DFT results

* cubic NiSi2 in #225, P on Si's site near Si on Ni's site: r2SCAN (remark: not checked against measurements; the real crystal may never be dilute in its defects) formation energy referenced to P substituting for Ni -0.16 eV
* a-In–Ga–Zn–O with cation ratio In:Ga:Zn = 1:4:1, O atom (neighbours Ga at 1.80 Å (which has 4 O), In at 2.03 Å (5 O)), non-defective cell, melt-quench realization 2, spectrum broadened by 1 eV, photon energies calibrated using the experimental ZnO peak: r2SCAN with half a core hole (remark: such values missed their lab check; a learned potential made the glass) oxygen K-edge photoabsorption onset (defined by σ reaching 0.25 Mb) 531.32 eV, centroid energy of the O K-edge absorption spectrum between 528 and 548 eV 538.54 eV, location of the 1st of 3 maxima in the O K-edge absorption cross-section 533.9 eV, E_peak (O K-edge XAS, 2nd of 3 peaks) 536.2 eV, photon energy at the 3rd of 3 O K-edge absorption maxima 538.8 eV
* GaN, vacancy-Ge pair (V_N–Ge_Ga), charge state +1, total spin 1/2, approximate point group C3v: PBEsol on HSE06 geometries summed spin population Σρ(Ga) 0.32 electrons, summed spin population Σρ(Ge) 0.28 electrons, summed spin population Σρ(N) 0.40 electrons
* hydroxylated cubic bixbyite In2O3(111) at a bridging OH coverage of 3.4 per nm², band of the Hf-O stretch of OH bonded to Hf and In (mixed with the In-O stretch of OH bonded to Hf and In; one mode per cell) at the reacting site after the step O-H* + HfCl4 → O-HfCl3* + HCl, 1.8 nm² supercell: rev-vdW-DF2 (remark: not checked against measurements; noisy force constants; the product may have lower forms) IIR per cell (E ⊥ surface) 5.5 km/mol
* second intermediate in the aqueous cleavage of the Si-Si bond of SiH2(NH2)-SiH3 (a cluster model of silicon-rich nitride) by HF, 3 further explicit waters, etchant at 1 mol/L, associative path; at this point: adduct: ωB97M-V/SMD//B3LYP-D4 Si-Si Wiberg bond order (bond to the leaving group) 0.84, intrinsic atomic orbital (IAO) charge on the Si center 0.97 e, q_IAO(leaving Si) 0.22 e
* Co diffusion along the Σ13 (320)[001] symmetric tilt grain boundary in fcc Cu: r2SCAN (remark: this method missed its lab check) excess energy of Co on a substitutional site over the most favorable Co configuration there 0.00 eV, relative energy of the substitutional Co–vacancy pair on Cu sites, referenced to the most stable Co state there 0.24 eV, energy difference between the Co interstitial or interstitialcy and the most stable state of Co there 0.30 eV
* pristine Mo(110), one impact of a neutral 35 eV Ar atom, normally incident, offset 0.1 Å from the centre of the widest interatomic gap at the top, straight-line path 1.56 Å from an outermost Mo and 1.72 Å from a second outermost Mo, Ts = 0 K, at maximum projectile force: r2SCAN molecular dynamics (remark: one trajectory, not a mean) force F exerted on the projectile 30.9 eV/Å, projectile distance to the closest molybdenum atom 1.69 Å, signed depth of the projectile from the uppermost host atom (positive downward) 0.62 Å, instantaneous projectile kinetic energy 1.33 eV
* a-In–Ga–Zn–O with cation ratio In:Ga:Zn = 3:1:1, In atom (bonded to 6 O; 3.59 Å from the defect) at an O vacancy (charge 0; the missing O was bonded to 2 In, 1 Ga and 1 Zn; nearest metals Ga at 1.4 Å, In at 2.0 Å, In at 2.2 Å, Zn at 2.6 Å and Ga at 3.2 Å): HSE06 on r2SCAN geometries (remark: such values missed their lab check, which had only other elements; a learned potential made the glass; it may ionize in a larger cell) QCC C_Q for In-115 284 MHz
* α-cristobalite SiO2(101) with 4.9 single silanols per nm², band of the skeletal bend at C bonded to three C and Ru (the 3rd highest in wavenumber of 4 such; 2 modes per cell) at the reacting site after the step O-H* + Ru(EtCp)(dmpd) → O-Ru(dmpd)* + EtCpH (dmpd = 2,4-dimethylpentadienyl), 1.6 nm² cell: PBEsol (remark: such values missed their lab check in r2SCAN+rVV10; the product may have lower forms) harmonic vibrational frequency (intensity-weighted average) 535 1/cm
* adsorbed BCl3 on bare Au(111), not dissociated, surface concentration 0.86E14 cm-2: rev-vdW-DF2 (remark: the same calculation in r2SCAN+rVV10 missed its lab check; the real surface's reconstruction is left out) adsorption energy, defined as E(adsorbate/surface) − E(surface) − E(free adsorbate) -0.38 eV
* Ru(0001) + 1/4 ML O (hcp hollows, 2×2), band of the skeletal bend at CH bonded to two C and Pt (mixed with the rock of CH2 bonded to C and Ru; antisymmetric Pt-C stretch of CH3 bonded to Pt; one mode per cell) at the reacting site after the step Pt(MeCp)Me3 → C9H15Pt* + H* (Pt(MeCp)Me3 dissociates at a C-H bond of the ring's methyl), 1.0 nm² supercell: r2SCAN+rVV10 (remark: not checked against measurements; the product may have lower forms) IIR per cell (E ⊥ surface) 8.7 km/mol
* Fe ad-cluster of 5 atoms on Rh(111), unreacted with the surface: RPBE (remark: the same calculation in r2SCAN+rVV10 missed its lab check; its magnetic state differs between methods) E_upright/heaped − E_flat 0.69 eV